Computed values

We ran r2SCAN+U on Mg30CoAlO32 (P4/mmm) (remark: without scattering by spins) and found that its lattice thermal conductivity along a at 300 K by the Boltzmann equation in r2SCAN+U is 25.05 W/(m K), its lattice thermal conductivity along b at 300 K by the Boltzmann equation in r2SCAN+U is 25.05 W/(m K), its lattice thermal conductivity along c at 300 K by the Boltzmann equation in r2SCAN+U is 25.60 W/(m K), its lattice thermal conductivity in its best direction at 300 K by the Boltzmann equation in r2SCAN+U is 25.60 W/(m K) and its mean lattice thermal conductivity with one isotope of each element at 300 K by the Boltzmann equation in r2SCAN+U is 26.01 W/(m K).